According to rev-vdW-DF2, CH3OH* dissociation into CH2OH* + H* on the Rh(111) surface at an acac coverage of 1.9 nm⁻² (1.57 nm² cell, acac: acetylacetonate) (remark: not checked against measurements) has an energy of reaction with all species adsorbed separately of 0.17 eV.
According to HSE06, a bismuth atom occupying an yttrium lattice site (Bi(Y)) in cubic Y2O3 (charge -1, spin 1/2, on the Y site with 6 O at a mean 2.28 Å, about C3 symmetry, nucleus: O with 3 Y at 2.20 to 2.30 Å and 1 Bi at 2.37 Å, 2.37 Å from the atom with the most spin, mean of 3 alike) (remark: this charge is never the stable one) has an isotropic ¹⁷O hyperfine constant A_iso of -22.2 MHz, a uniaxial hyperfine constant b of the oxygen-17 nucleus (A∥ = a + 2b) of -6.82 MHz, a ¹⁷O quadrupolar coupling constant CQ of -2.15 MHz, an asymmetry parameter η of 0.33, an integrated spin magnetization in the atom's Voronoi volume of 0.059 electrons and a Ns↑ − Ns↓ in the atom's PAW sphere of 0.003 electrons.
At the DD-RSH-CAM level, Sn on As's site in Ga7AlAs8 in F-43m (an ordered alloy, on the 16e site with 4 Ga neighbours at a mean 2.46 Å) (remark: spin-orbit coupling matters here, and is left out; may be too deep; this method missed its lab check) shows a transition level ε(-1/0) measured from the VBM of 0.50 eV and a transition level ε(-1/0) measured down from the CBM of 1.21 eV.
At the PBEsol ΔSCF on r²SCAN+rVV10 geometries level, a surface Ta atom (bonded to 3 N and H, and to C of the adsorbate; level with the adsorbate-free surface's top heavy atom; one of 2 alike) beside reacted SiMe3Cl (split into C2H6Si (on Ta), CH3 (on Ta) and Cl (on Ta)) on bare θ-TaN(0001), ending in Ta (surface coverage 1.12 nm⁻²) (remark: its lab check passed, but had no case like this; the surface is metastable, as it has a lower form; its calibration, in a metal, may not carry over; other products may be lower) shows a Ta 4f7/2 core-level binding energy (CLBE, Fermi-level reference, aligned to one measured peak) of 22.63 eV.
At the one-shot HSE06 on r²SCAN+rVV10 orbitals and geometries level, a freestanding Hf0.5Zr0.5O2 membrane with (100) faces and 6 cation layers, derived from the polar oIII polymorph (Pca2_1) (P ∥ c, alt. Hf/Zr planes, O swapped for 2 F on both sides, 2× per side per 26 Å²) (remark: not checked against measurements; the bare film is only metastable) shows a total-energy change per oxygen atom of the bare film replaced by 2 F, with uptake of HF and release of H2O (exothermic if negative) of -2.021 eV and an ionization energy shift with respect to the bare film (referenced to the bulk band edge, average of both faces) of 1.52 eV.
At the r²SCAN level, Cu substituting for Al at the Σ7 (321)[-111] symmetric tilt grain boundary in CsCl-type NiAl (solute on the roomiest Al site, 0.92 nm² of boundary per solute atom) (remark: not checked against measurements) shows a solute binding energy relative to a substitutional site in bulk NiAl, negative if bound of -0.07 eV.
At the DD-PBE0 on HSE06 geometries level, Cl on O's site next to a vacancy of O in monoclinic ZrO2 in P21/c (charge 0, spin 1/2, on the O site with 3 Zr at a mean 2.09 Å and the O site with 3 Zr at a mean 2.09 Å, about C1 symmetry, nucleus: Zr with 6 O at 2.03 to 2.32 Å, 4.01 Å from the atom with the most spin) (remark: hardly checked against measurements for such a metal; much of the isotropic part may be the PAW potential's error; the isotropic part is numerically unsure by about 3 MHz; the orbital term is left out, and may be large; the isotropic part lacks core polarization) shows an isotropic ⁹¹Zr HFCC of 14.7 MHz.
At the HSE06 ΔSCF on r²SCAN+rVV10 geometries level, a C atom (bonded to 3 H and Si; C-Si 1.84 Å; one of 2 alike) of intact adsorbed SiMe3(NMe2) on bare (10-10)-oriented β-Si3N4 surface (surface coverage 0.76 nm⁻²) (remark: its lab check passed, but had no case like this; a bond of the surface opens) shows a binding energy Eb of the carbon 1s level with respect to the vacuum level of the surface without adsorbates (calibrated to one measured line) of 289.96 eV.
At the r²SCAN+rVV10 level, the reaction O-Zr(NEtMe)3* + H → O-Zr(NEtMe)2(NMeCHMe)* + H2 (hydrogen abstraction by a radical; following O-H* + Zr(NEtMe)4 → O-Zr(NEtMe)3* + HNEtMe; the grafted Zr is bonded to one O and one OH of the surface) on α-cristobalite SiO2(101) surface with 4.9 single silanol groups/nm² (cell area 1.63 nm²) (remark: not checked against measurements) shows an overall reaction energy ΔE (isolated reactants → isolated products) of -0.82 eV, a reaction energy ΔEr before product desorption, referenced to the separated reactants of -0.85 eV and an energy of desorption of the volatile reaction product of 0.03 eV.
At the r²SCAN+rVV10 level, the etch step *HfBr + HBr(g) → *HfBr-Br + H (on 1 O), where Br is shared with Hf (HBr splitting its H-Br bond; once the site has reacted with 1 HBr) on bare monoclinic HfO2(-111) (1.31 nm² cell) shows a ZPE correction to the adsorption energy before reaction of 0.03 eV.
According to LDA, a monolayer of AlGaSe3 adopting the α-In2Se3 structure, layer sequence Se–Ga–Se–Al–Se from top to bottom (polarization-flipped form with the fourfold metal on top, at the lattice of the polar form with the fourfold metal at the bottom) (remark: not checked against measurements) has a valence band edge Ev relative to the vacuum above the top surface of -4.994 eV and an energy of the conduction band bottom with the top-side vacuum level set to zero of -3.844 eV.
At the HSE06 on r²SCAN geometries level, Ge in P63/mmc (hexagonal-diamond structure, in tension along [0001], other stresses relaxed) (remark: on a coarse k-mesh that may miss the band edges) shows a band gap at the r2SCAN maximum stress of 0.00 eV.